subsurface interstitial C under the ferromagnetic Co(0001) surface, 2.1 C atoms/nm², most stable site up to 2.15 Å deep | rev-vdW-DF2 | perpendicular height of carbon measured from the outermost atoms of the clean surface: -0.80 angstrom | C–Co nearest-neighbour distance: 1.82 angstrom | q_Bader(C): -0.84 e | change in slab magnetic moment: -2.4 Bohr magnetons